Computed values

We ran DD-RSH-CAM on Ge on As's site in CuAu-ordered GaAlAs2 (P-4m2) (an ordered alloy) (remark: this charge state isn't settled) and found that its shortest Ge–Al separation, defect charge +1 is 2.43 Å and its off-center displacement of Ge (charge state +1) is 0.10 Å.